DFT results

Compound	Case	Theory	Remark	Energy relative to the polar phase [meV per 4-atom cell]
ML GeS (structure type: SnS)	ε_biaxial = +2%, nonpolar geometry using the polar state's lattice vectors	LDA	not checked against measurements	123.70
monolayer SnS in the SnS-type structure	at -2% strain along the armchair axis with the other axis held, in a form with no polar shift, on the polar form's lattice	r²SCAN	not checked against measurements	166.47
ML GeSe (structure type: SnS)	at -1% biaxial strain, in a form with the cell's two metals shifted opposite ways, on the polar form's lattice	r²SCAN	not checked against measurements; the gap closes away from the polar form, so it's sensitive to the k-mesh	234.22